Relaxed structures from a DFT study of these cases:
- an O vacancy with added 2 H near the interface of nitrided SiO2 on the polar faces of 4H-SiC
- an O vacancy near the interface of nitrided SiO2 on the polar faces of 4H-SiC

They can include metastable forms and reference structures, such as a clean host or a free molecule. Learned potentials proposed many of the starting structures, and made any amorphous part.

A periodic cell (C83H5N13O61Si122), relaxed in r2SCAN:
284
Lattice="11.0972 0 0 -0.4268 11.089 0 -0.4669 -0.38 26.8402" pbc="T T T"
C 7.978 0.708 0.551
C 2.028 2.056 0.701
C 3.293 7.286 0.73
C 0.181 7.948 0.677
C 10.126 2.937 0.8
N 5.002 1.387 0.923
C 1.21 5.065 0.869
C 6.317 6.604 0.869
N 8.367 8.799 0.897
N 5.397 9.572 0.891
N 2.447 10.251 0.943
N 10.54 10.975 0.904
N 7.09 3.631 0.964
N 4.192 4.304 0.958
N 9.233 5.833 1.002
Si 9.724 1.138 1.316
Si 1.987 8.551 1.324
Si 10.037 9.295 1.304
Si 7.095 10.017 1.269
Si 1.575 0.327 1.367
Si 6.675 1.919 1.351
Si 3.757 2.602 1.354
Si 0.763 3.334 1.419
Si 8.773 4.143 1.43
Si 5.843 4.822 1.413
Si 2.938 5.522 1.441
Si 8.032 7.094 1.424
Si 5.017 7.871 1.359
Si 4.133 10.766 1.371
Si -0.17 6.254 1.465
C 9.678 1.14 3.218
C 6.705 1.871 3.241
C 1.982 8.505 3.229
C 10.12 9.248 3.217
C 7.123 10.039 3.196
C 1.574 0.387 3.254
C 3.708 2.606 3.253
C 0.743 3.339 3.289
C 8.827 4.096 3.298
C 5.851 4.848 3.291
C 2.877 5.57 3.305
C -0.126 6.296 3.317
C 7.984 7.072 3.296
C 4.971 7.803 3.252
C 4.133 10.748 3.258
Si 6.27 0.153 3.882
Si 3.283 0.885 3.893
Si 0.296 1.613 3.886
Si 8.403 2.363 3.89
Si 5.423 3.109 3.892
Si 2.448 3.837 3.915
Si 10.544 4.568 3.921
Si 7.553 5.34 3.922
Si 4.577 6.076 3.917
Si 1.585 6.795 3.91
Si 9.688 7.548 3.915
Si 6.694 8.309 3.879
Si 3.694 9.025 3.886
Si 0.716 9.746 3.876
Si 8.832 10.495 3.853
C 6.272 0.147 5.784
C 3.287 0.885 5.788
C 0.297 1.615 5.778
C 8.409 2.359 5.784
C 5.429 3.104 5.785
C 2.444 3.841 5.798
C 10.547 4.576 5.801
C 7.555 5.332 5.804
C 4.577 6.07 5.801
C 1.585 6.799 5.801
C 9.688 7.545 5.8
C 6.693 8.292 5.783
C 3.701 9.018 5.788
C 0.723 9.745 5.775
C 8.833 10.488 5.759
Si 1.579 0.379 6.398
Si 9.687 1.118 6.394
Si 6.704 1.869 6.414
Si 3.725 2.61 6.41
Si 0.733 3.342 6.408
Si 8.831 4.092 6.406
Si 5.85 4.832 6.423
Si 2.872 5.57 6.417
Si -0.129 6.311 6.413
Si 7.978 7.057 6.421
Si 4.99 7.793 6.421
Si 2.002 8.522 6.427
Si 10.115 9.266 6.414
Si 7.126 10.008 6.41
Si 4.137 10.741 6.416
C 1.583 0.372 8.279
C 9.689 1.112 8.274
C 6.706 1.87 8.306
C 3.733 2.611 8.29
C 0.735 3.343 8.29
C 8.828 4.095 8.28
C 5.848 4.828 8.312
C 2.876 5.569 8.296
C -0.133 6.314 8.29
C 7.981 7.051 8.315
C 4.992 7.785 8.313
C 2.003 8.518 8.324
C 10.118 9.267 8.308
C 7.127 10.002 8.304
C 4.139 10.736 8.313
Si -0.117 -0.099 8.935
Si 7.986 0.636 8.935
Si 4.998 1.374 8.939
Si 2.034 2.086 8.887
Si 10.093 2.844 8.869
Si 7.132 3.599 8.937
Si 4.145 4.334 8.947
Si 1.163 5.101 8.892
Si 9.268 5.811 8.935
Si 6.272 6.553 8.946
Si 8.412 8.779 8.942
Si 5.42 9.502 8.947
Si 3.287 7.286 8.957
Si 0.291 8.028 8.954
Si 2.429 10.243 8.954
C 2.046 2.074 10.749
C 10.088 2.84 10.72
C -0.108 -0.092 10.841
C 7.99 0.638 10.833
C 4.995 1.372 10.834
C 7.14 3.602 10.832
C 1.166 5.111 10.754
C 9.273 5.805 10.838
C 6.278 6.549 10.842
C 8.417 8.783 10.836
C 5.417 9.489 10.847
C 4.149 4.334 10.856
C 3.282 7.276 10.864
C 0.281 8.023 10.863
C 2.425 10.235 10.865
Si 0.734 3.339 11.156
Si 9.711 1.148 11.442
Si 6.703 1.877 11.444
Si 8.867 4.068 11.444
Si 7.993 7.052 11.442
Si 1.59 0.4 11.502
Si 3.706 2.606 11.462
Si 5.868 4.826 11.482
Si 2.847 5.545 11.49
Si -0.119 6.281 11.492
Si 4.989 7.755 11.495
Si 1.987 8.501 11.488
Si 10.121 9.286 11.481
Si 7.123 10.003 11.457
Si 4.143 10.731 11.46
C 0.737 3.331 12.881
C 9.729 1.173 13.343
C 6.689 1.885 13.313
C 8.003 7.061 13.309
C 7.117 10.01 13.345
C 4.142 10.715 13.348
C 3.692 2.614 13.37
C 8.905 4.052 13.366
C 5.908 4.833 13.398
C 2.829 5.506 13.426
C -0.124 6.257 13.448
C 4.973 7.724 13.418
C 1.974 8.491 13.372
C 10.118 9.316 13.393
C 1.594 0.419 13.491
Si 6.262 0.159 13.944
Si 0.362 1.841 13.905
Si 8.409 2.36 13.937
Si 2.217 3.739 13.893
Si -0.37 4.386 13.909
Si 7.667 5.334 13.932
Si 3.691 8.988 13.928
Si 3.336 0.889 13.997
Si 5.427 3.127 13.99
Si 9.682 7.587 13.965
Si 6.703 8.266 13.977
Si 8.81 10.556 13.955
Si 4.554 5.963 14.058
Si 1.574 6.738 14.079
Si 0.725 9.747 14.074
C 0.742 3.303 15.203
O 7.96 5.457 15.547
H 6.715 8.26 15.459
O 3.635 0.961 15.621
O 8.388 2.188 15.578
O 3.503 8.95 15.553
O 8.56 10.737 15.593
N 6.308 0.399 15.689
O 4.544 5.668 15.699
N 9.517 7.783 15.679
N 5.38 3.092 15.752
N 0.753 9.433 15.824
N 1.65 6.802 15.854
Si 7.925 0.749 16.206
Si 5.057 1.447 16.278
H 0.728 3.277 16.292
Si 2.153 8.442 16.295
Si 8.996 6.327 16.439
Si 5.008 4.482 16.731
O 10.369 5.45 16.704
Si -0.601 8.778 16.706
Si 0.634 6.254 17.165
O 6.115 5.17 17.71
O 0.056 7.681 17.723
O 7.914 0.858 17.789
O 3.917 3.899 17.827
O 8.219 6.779 17.754
O 2.628 8.419 17.819
O 9.797 9.694 17.841
O 4.885 1.466 17.887
Si 6.871 6.342 18.521
O 1.219 5.65 18.575
Si 4.002 2.549 18.733
O 5.956 7.666 18.712
O 0.277 0.654 18.895
O 2.519 1.979 19.018
Si 10.022 10.451 19.248
Si 7.629 0.365 19.294
O 6.023 10.333 19.339
Si 2.485 8.844 19.356
O 2.078 10.408 19.366
Si 1.732 0.721 19.613
Si 5.543 8.829 19.765
O 8.572 10.794 19.798
O 7.439 5.783 19.92
O 10.165 6.137 19.989
Si 0.7 6.361 19.983
O 3.952 8.766 20.021
O 1.439 7.825 20.072
O 7.438 1.707 20.171
O 4.725 2.728 20.154
O -0.372 9.773 20.584
Si 8.835 5.507 20.693
O 8.88 3.888 20.914
O 1.455 0.8 21.223
O 6.252 8.448 21.162
Si 7.901 2.682 21.391
O 1.163 5.673 21.377
Si 5.101 2.461 21.693
Si 0.226 10.613 21.865
O 6.49 3.262 21.983
O 5.436 0.926 22.121
O 8.725 6.244 22.116
O 7.578 10.47 22.166
O 8.693 1.84 22.533
Si 6.657 9.202 22.518
O 3.8 2.851 22.559
O 10.537 0 22.799
O 1.261 9.816 22.832
Si 8.989 0.324 23.026
Si 1.269 5.722 22.984
O 6.371 5.818 23.213
Si 7.777 6.623 23.342
O 5.359 9.722 23.326
O 1.694 4.229 23.415
O 7.494 8.2 23.429
Si 5.293 0.153 23.541
O 2.415 6.753 23.48
Si 3.056 3.489 23.833
O -0.093 6.123 23.751
O 3.735 0.134 23.882
Si 2.072 10.242 24.183
O 4.142 4.545 24.376
Si 5.359 5.588 24.457
O 8.63 -0.004 24.589
O 8.548 6.337 24.727
O 4.697 7.065 24.748
O 6.142 0.847 24.758
Si 3.098 7.376 24.803
O 2.691 8.931 24.887
O 2.591 2.447 24.978
Si 10.082 6.001 25.08
O 1.54 0.019 25.161
O -0.086 2.047 25.208
O 8.257 2.355 25.351
Si 7.594 0.851 25.515
O 10.027 4.416 25.456
H 6.225 5.044 25.491
Si 1.407 1.564 25.664
Si 9.736 2.865 25.818
O -0.386 7.136 26.103
O 2.569 6.639 26.154
H 0.798 4.695 26.62
H 5.901 6.273 26.629

A periodic cell (C83H5N13O61Si122), relaxed in r2SCAN:
284
Lattice="11.0972 0 0 -0.4268 11.089 0 -0.4669 -0.38 26.8402" pbc="T T T"
C 7.992 0.712 0.544
C 2.033 2.06 0.714
C 3.321 7.298 0.718
C 0.24 7.954 0.692
C 10.139 2.946 0.795
C 6.336 6.574 0.763
N 5.016 1.388 0.92
C 1.227 5.064 0.864
N 8.388 8.802 0.881
N 5.418 9.57 0.875
N 2.464 10.257 0.943
N 10.556 10.979 0.896
N 7.108 3.627 0.952
N 4.201 4.297 0.954
N 9.262 5.835 0.997
Si 9.739 1.142 1.307
Si 6.69 1.919 1.345
Si 5.048 7.86 1.325
Si 2.016 8.558 1.338
Si 10.061 9.295 1.288
Si 7.115 10.019 1.255
Si 1.588 0.328 1.367
Si 3.769 2.601 1.354
Si 0.774 3.338 1.424
Si 8.789 4.146 1.426
Si 5.856 4.816 1.381
Si 2.957 5.524 1.426
Si 8.045 7.088 1.375
Si 4.152 10.766 1.365
Si -0.146 6.258 1.469
C 9.693 1.143 3.211
C 6.72 1.872 3.235
C 4.999 7.797 3.225
C 2.007 8.507 3.234
C 10.138 9.247 3.205
C 7.14 10.041 3.185
C 1.588 0.386 3.253
C 3.721 2.605 3.251
C 0.755 3.342 3.29
C 8.841 4.099 3.292
C 5.865 4.85 3.268
C 2.892 5.573 3.294
C -0.109 6.296 3.317
C 7.989 7.07 3.262
C 4.152 10.747 3.252
Si 8.849 10.496 3.842
Si 6.287 0.154 3.875
Si 3.298 0.883 3.889
Si 0.309 1.613 3.883
Si 8.417 2.365 3.884
Si 5.437 3.111 3.882
Si 2.463 3.84 3.91
Si 10.556 4.57 3.919
Si 7.563 5.343 3.907
Si 4.594 6.076 3.901
Si 1.602 6.796 3.908
Si 9.696 7.547 3.897
Si 6.711 8.309 3.863
Si 3.719 9.022 3.876
Si 0.732 9.746 3.873
C 6.284 0.149 5.778
C 3.299 0.884 5.784
C 0.308 1.616 5.775
C 8.42 2.361 5.778
C 5.441 3.107 5.777
C 2.455 3.844 5.794
C 10.556 4.578 5.799
C 7.564 5.335 5.793
C 4.588 6.072 5.79
C 1.596 6.8 5.798
C 9.695 7.546 5.787
C 6.706 8.293 5.771
C 3.718 9.017 5.78
C 0.735 9.745 5.772
C 8.845 10.489 5.751
Si 1.589 0.38 6.395
Si 9.697 1.119 6.389
Si 6.714 1.872 6.408
Si 3.736 2.611 6.405
Si 0.743 3.344 6.405
Si 8.84 4.094 6.4
Si 5.86 4.834 6.415
Si 2.884 5.572 6.412
Si -0.121 6.313 6.406
Si 7.987 7.059 6.413
Si 5.003 7.794 6.414
Si 2.015 8.523 6.421
Si 10.125 9.266 6.406
Si 7.137 10.009 6.402
Si 4.149 10.741 6.411
C 1.59 0.374 8.277
C 9.696 1.114 8.271
C 6.712 1.872 8.301
C 3.74 2.613 8.286
C 0.742 3.346 8.287
C 8.833 4.098 8.275
C 5.855 4.831 8.306
C 2.884 5.571 8.293
C -0.127 6.317 8.285
C 7.988 7.053 8.308
C 4.999 7.786 8.308
C 2.011 8.52 8.32
C 10.125 9.269 8.303
C 7.134 10.004 8.298
C 4.146 10.737 8.309
Si -0.111 -0.097 8.931
Si 7.992 0.639 8.93
Si 5.004 1.376 8.936
Si 2.041 2.088 8.885
Si 10.099 2.847 8.865
Si 7.137 3.602 8.932
Si 4.151 4.336 8.944
Si 1.17 5.104 8.889
Si 9.274 5.813 8.93
Si 6.278 6.555 8.941
Si 0.297 8.031 8.95
Si 8.418 8.781 8.937
Si 5.427 9.504 8.943
Si 3.294 7.288 8.955
Si 2.436 10.244 8.952
C 2.049 2.077 10.748
C 10.09 2.844 10.717
C -0.106 -0.089 10.839
C 7.993 0.642 10.829
C 4.997 1.374 10.833
C 7.143 3.606 10.829
C 1.169 5.115 10.753
C 9.275 5.809 10.835
C 6.279 6.553 10.839
C 8.419 8.787 10.833
C 5.419 9.492 10.845
C 4.151 4.337 10.855
C 3.284 7.279 10.864
C 0.283 8.026 10.861
C 2.427 10.237 10.865
Si 0.736 3.343 11.155
Si 9.713 1.152 11.438
Si 6.705 1.881 11.441
Si 8.869 4.072 11.441
Si 7.994 7.056 11.439
Si 1.593 0.402 11.502
Si 3.709 2.608 11.461
Si 5.869 4.83 11.478
Si 2.849 5.549 11.492
Si -0.118 6.284 11.491
Si 4.99 7.76 11.495
Si 1.988 8.504 11.49
Si 10.122 9.288 11.479
Si 7.125 10.007 11.454
Si 4.144 10.733 11.462
C 0.737 3.336 12.88
C 9.728 1.178 13.34
C 6.688 1.89 13.311
C 8 7.065 13.306
C 7.115 10.015 13.343
C 3.692 2.618 13.372
C 8.903 4.058 13.365
C 5.906 4.838 13.394
C 2.828 5.51 13.433
C -0.127 6.26 13.449
C 4.971 7.73 13.42
C 1.969 8.492 13.378
C 10.114 9.318 13.392
C 4.14 10.717 13.353
C 1.593 0.422 13.496
Si 6.259 0.165 13.944
Si 0.361 1.846 13.904
Si 8.409 2.365 13.933
Si 2.216 3.742 13.895
Si -0.372 4.39 13.908
Si 7.661 5.338 13.93
Si 3.685 8.99 13.936
Si 3.336 0.894 14.003
Si 5.426 3.134 13.99
Si 9.676 7.59 13.967
Si 6.701 8.271 13.976
Si 8.808 10.56 13.95
Si 4.556 5.97 14.061
Si 1.568 6.738 14.087
Si 0.719 9.75 14.079
C 0.739 3.307 15.202
O 7.934 5.465 15.549
H 6.712 8.268 15.457
O 3.639 0.973 15.628
O 8.39 2.194 15.575
O 3.484 8.948 15.562
O 8.559 10.742 15.589
N 6.305 0.408 15.689
O 4.562 5.685 15.705
N 9.493 7.786 15.682
N 5.384 3.106 15.754
N 0.733 9.434 15.831
N 1.627 6.799 15.868
Si 7.924 0.755 16.2
Si 5.061 1.463 16.284
H 0.725 3.281 16.292
Si 2.131 8.439 16.301
Si 8.973 6.329 16.443
Si 5.016 4.496 16.738
O 10.346 5.451 16.699
Si -0.629 8.786 16.712
Si 0.6 6.26 17.18
O 6.116 5.165 17.742
O 0.021 7.688 17.733
O 7.906 0.863 17.782
O 3.906 3.921 17.819
O 8.218 6.761 17.778
O 2.593 8.402 17.829
O 9.753 9.695 17.847
O 4.898 1.499 17.898
O 1.133 5.652 18.61
Si 6.867 6.346 18.551
Si 3.979 2.57 18.726
O 5.943 7.672 18.704
O 0.252 0.662 18.854
O 2.495 1.977 18.946
Si 9.99 10.474 19.24
Si 7.6 0.383 19.285
O 6.009 10.336 19.337
Si 2.45 8.845 19.361
O 2.046 10.41 19.351
Si 1.708 0.733 19.568
O 8.978 -0.245 19.809
Si 5.516 8.833 19.755
O 7.417 5.83 19.978
Si 0.658 6.371 20.027
O 3.925 8.776 20.009
O 7.38 1.734 20.144
O 10.117 6.202 20.148
O 1.408 7.832 20.096
O 4.628 2.762 20.181
O -0.395 9.811 20.579
Si 8.78 5.521 20.801
O 8.867 3.889 20.919
O 1.436 0.849 21.177
O 6.202 8.434 21.157
Si 7.862 2.693 21.37
O 1.183 5.64 21.379
Si 5.076 2.53 21.707
Si 0.211 10.672 21.842
O 6.469 3.343 21.933
O 5.436 1 22.127
O 7.637 10.34 22.192
H 4.611 5.781 22.341
O 8.57 6.128 22.279
O 8.59 1.794 22.508
Si 6.596 9.162 22.528
O 3.848 2.949 22.656
O 10.532 0.072 22.782
O 1.255 9.888 22.808
Si 8.967 0.299 23.014
Si 1.258 5.729 22.985
O 5.317 9.786 23.282
Si 5.28 0.213 23.537
O 1.746 4.284 23.492
O 2.307 6.848 23.48
O 7.248 8.08 23.487
Si 7.771 6.575 23.595
O -0.124 6.101 23.72
Si 4.982 5.776 23.763
O 3.719 0.205 23.877
Si 3.104 3.555 23.949
O 6.565 5.555 23.925
Si 2.046 10.323 24.165
O 4.615 7.205 24.478
O 8.622 -0.007 24.584
O 4.177 4.605 24.567
O 6.143 0.869 24.763
Si 3.042 7.48 24.771
O 8.7 6.619 24.893
O 2.624 9.019 24.906
O 1.508 0.081 25.145
O 2.623 2.485 25.052
Si 10.169 6.048 25.12
O -0.064 2.124 25.206
O 8.274 2.362 25.341
Si 7.601 0.864 25.511
O 9.984 4.46 25.452
Si 1.408 1.609 25.686
Si 9.738 2.901 25.817
O 2.664 6.691 26.134
O -0.189 7.122 26.126
H 5.891 6.183 26.507
H 0.809 4.684 26.614

A periodic cell (C83H5N13O61Si122, charge +1, net moment 1 μB), relaxed in r2SCAN:
284
Lattice="11.0972 0 0 -0.4268 11.089 0 -0.4669 -0.38 26.8402" pbc="T T T"
C 7.992 0.713 0.539
C 2.033 2.059 0.71
C 3.32 7.296 0.709
C 0.242 7.952 0.684
C 10.139 2.946 0.79
C 6.336 6.574 0.758
N 5.016 1.387 0.917
N 7.108 3.626 0.95
C 1.227 5.063 0.86
N 8.389 8.802 0.878
N 5.419 9.571 0.872
N 2.465 10.258 0.942
N 10.556 10.979 0.893
N 4.201 4.297 0.952
N 9.262 5.835 0.996
Si 7.116 10.021 1.244
Si 9.738 1.143 1.297
Si 6.691 1.918 1.335
Si 3.767 2.6 1.344
Si 5.049 7.861 1.314
Si 2.017 8.56 1.33
Si 10.061 9.296 1.277
Si 1.588 0.33 1.357
Si 0.774 3.336 1.415
Si 8.79 4.145 1.416
Si 5.857 4.816 1.372
Si 2.957 5.522 1.418
Si 8.046 7.088 1.365
Si 4.153 10.767 1.355
Si -0.145 6.256 1.46
C 1.589 0.386 3.249
C 9.694 1.142 3.206
C 6.72 1.872 3.231
C 3.722 2.604 3.247
C 4.998 7.796 3.22
C 2.007 8.506 3.229
C 10.139 9.246 3.2
C 7.14 10.04 3.18
C 4.152 10.747 3.248
C 0.755 3.342 3.286
C 8.841 4.098 3.288
C 5.865 4.85 3.264
C 2.892 5.572 3.29
C -0.109 6.295 3.313
C 7.989 7.07 3.258
Si 8.847 10.497 3.834
Si 6.286 0.155 3.868
Si 3.297 0.884 3.882
Si 0.308 1.614 3.876
Si 8.416 2.365 3.877
Si 5.436 3.112 3.874
Si 2.462 3.84 3.903
Si 10.555 4.57 3.912
Si 7.562 5.343 3.9
Si 4.594 6.076 3.894
Si 1.601 6.796 3.901
Si 9.695 7.547 3.89
Si 6.711 8.31 3.855
Si 3.719 9.023 3.869
Si 0.731 9.748 3.867
C 8.846 10.488 5.746
C 6.285 0.148 5.774
C 3.299 0.884 5.781
C 0.309 1.615 5.771
C 8.421 2.359 5.774
C 5.441 3.106 5.773
C 2.456 3.842 5.79
C 10.557 4.577 5.795
C 7.565 5.334 5.789
C 4.589 6.071 5.787
C 1.596 6.799 5.794
C 9.696 7.544 5.784
C 6.706 8.292 5.767
C 3.718 9.016 5.776
C 0.736 9.743 5.769
Si 1.591 0.378 6.391
Si 9.7 1.116 6.385
Si 6.716 1.869 6.404
Si 3.739 2.609 6.401
Si 0.746 3.342 6.4
Si 8.842 4.091 6.396
Si 5.863 4.832 6.411
Si 2.887 5.57 6.408
Si -0.118 6.31 6.403
Si 7.989 7.056 6.409
Si 5.005 7.791 6.41
Si 2.017 8.52 6.419
Si 10.127 9.263 6.403
Si 7.139 10.006 6.398
Si 4.151 10.738 6.407
C 1.59 0.374 8.275
C 9.695 1.113 8.267
C 6.711 1.873 8.299
C 3.74 2.613 8.284
C 0.741 3.346 8.284
C 8.833 4.099 8.273
C 5.854 4.831 8.303
C 2.884 5.572 8.29
C -0.128 6.318 8.283
C 7.987 7.053 8.306
C 4.998 7.786 8.305
C 2.01 8.52 8.319
C 10.124 9.268 8.3
C 7.133 10.004 8.295
C 4.145 10.737 8.307
Si -0.11 -0.099 8.933
Si 7.993 0.636 8.931
Si 5.005 1.374 8.937
Si 2.043 2.086 8.886
Si 10.101 2.845 8.864
Si 7.139 3.6 8.933
Si 4.153 4.335 8.945
Si 1.172 5.103 8.889
Si 9.275 5.812 8.932
Si 6.28 6.553 8.942
Si 8.42 8.778 8.938
Si 5.428 9.502 8.944
Si 3.296 7.286 8.956
Si 0.298 8.028 8.952
Si 2.437 10.242 8.954
C 2.048 2.076 10.748
C 10.088 2.845 10.715
C -0.107 -0.089 10.838
C 7.991 0.642 10.828
C 4.996 1.375 10.832
C 7.142 3.607 10.828
C 1.168 5.117 10.752
C 9.274 5.81 10.834
C 6.278 6.554 10.838
C 8.418 8.788 10.832
C 5.417 9.493 10.844
C 4.15 4.338 10.854
C 3.283 7.28 10.863
C 0.281 8.026 10.86
C 2.426 10.238 10.864
Si 0.732 3.347 11.158
Si 9.709 1.155 11.443
Si 6.701 1.885 11.447
Si 8.866 4.075 11.447
Si 7.991 7.058 11.444
Si 1.589 0.405 11.51
Si 3.705 2.612 11.468
Si 5.866 4.833 11.485
Si 2.846 5.551 11.498
Si -0.122 6.287 11.498
Si 4.987 7.762 11.501
Si 1.984 8.506 11.496
Si 10.118 9.291 11.485
Si 7.121 10.01 11.46
Si 4.141 10.736 11.467
C 0.737 3.335 12.881
C 9.727 1.178 13.34
C 6.687 1.892 13.312
C 7.999 7.066 13.307
C 7.113 10.016 13.344
C 3.691 2.619 13.372
C 8.903 4.057 13.366
C 5.906 4.839 13.395
C 2.828 5.511 13.434
C -0.128 6.26 13.449
C 4.97 7.731 13.421
C 1.968 8.492 13.377
C 10.113 9.319 13.393
C 4.139 10.718 13.354
C 1.592 0.422 13.495
Si 0.358 1.847 13.91
Si 8.406 2.366 13.94
Si 2.213 3.744 13.902
Si -0.372 4.391 13.917
Si 7.66 5.341 13.936
Si 3.682 8.992 13.942
Si 6.257 0.167 13.952
Si 3.334 0.896 14.01
Si 5.425 3.136 14
Si 9.673 7.592 13.975
Si 6.699 8.273 13.983
Si 8.805 10.562 13.957
Si 4.554 5.971 14.069
Si 1.565 6.74 14.097
Si 0.716 9.75 14.087
C 0.737 3.307 15.205
H 6.709 8.27 15.463
O 3.637 0.975 15.63
O 8.389 2.194 15.578
O 7.936 5.466 15.55
O 3.48 8.951 15.563
O 8.556 10.745 15.591
N 6.303 0.412 15.691
O 4.56 5.684 15.706
N 9.489 7.79 15.684
N 5.382 3.108 15.756
N 0.73 9.433 15.832
N 1.628 6.8 15.869
Si 7.922 0.756 16.211
Si 5.059 1.466 16.294
H 0.723 3.28 16.294
Si 2.13 8.441 16.311
Si 8.973 6.329 16.45
Si 5.015 4.498 16.749
O 10.35 5.452 16.688
Si -0.634 8.788 16.718
Si 0.6 6.259 17.185
O 6.119 5.168 17.742
O 0.02 7.687 17.73
O 7.901 0.863 17.788
O 3.903 3.921 17.821
O 8.221 6.76 17.783
O 2.592 8.405 17.834
O 9.749 9.697 17.849
O 4.896 1.502 17.903
O 1.132 5.65 18.61
Si 6.868 6.348 18.56
Si 3.978 2.573 18.736
O 5.946 7.674 18.706
O 0.257 0.658 18.854
O 2.496 1.978 18.953
Si 9.991 10.474 19.246
Si 7.599 0.383 19.296
O 6.009 10.336 19.343
Si 2.452 8.844 19.371
O 2.05 10.409 19.358
Si 1.709 0.732 19.576
O 8.98 -0.242 19.813
Si 5.518 8.831 19.762
O 7.42 5.828 19.982
Si 0.66 6.366 20.033
O 3.927 8.77 20.014
O 1.408 7.828 20.097
O 7.38 1.736 20.151
O 4.633 2.771 20.185
O 10.12 6.2 20.151
O -0.393 9.808 20.58
Si 8.782 5.519 20.808
O 8.87 3.889 20.927
O 1.434 0.846 21.182
O 6.205 8.429 21.161
Si 7.865 2.694 21.378
O 1.19 5.631 21.379
Si 5.079 2.533 21.712
Si 0.212 10.666 21.845
O 6.473 3.343 21.943
O 5.432 1 22.126
O 7.635 10.34 22.194
H 4.618 5.782 22.349
O 8.571 6.131 22.284
O 8.595 1.792 22.513
Si 6.596 9.161 22.531
O 3.849 2.951 22.658
O 10.534 0.063 22.787
O 1.257 9.882 22.81
Si 8.969 0.296 23.014
Si 1.264 5.726 22.983
O 5.314 9.784 23.282
Si 5.277 0.212 23.534
O 1.748 4.285 23.503
O 2.312 6.849 23.476
O 7.245 8.082 23.496
Si 7.771 6.579 23.599
O -0.119 6.103 23.716
Si 4.987 5.774 23.771
O 3.718 0.203 23.882
O 6.571 5.555 23.939
Si 3.108 3.556 23.952
Si 2.046 10.319 24.166
O 4.617 7.201 24.489
O 8.625 -0.007 24.586
O 4.181 4.603 24.575
O 6.141 0.869 24.762
Si 3.043 7.48 24.767
O 8.704 6.625 24.897
O 2.622 9.016 24.914
O 1.508 0.077 25.148
O 2.627 2.484 25.056
Si 10.172 6.049 25.112
O -0.063 2.124 25.203
O 8.272 2.366 25.341
Si 7.599 0.866 25.501
O 9.988 4.464 25.454
Si 1.409 1.608 25.677
Si 9.738 2.902 25.807
O 2.659 6.686 26.132
O -0.183 7.121 26.124
H 5.892 6.184 26.501
H 0.809 4.683 26.61
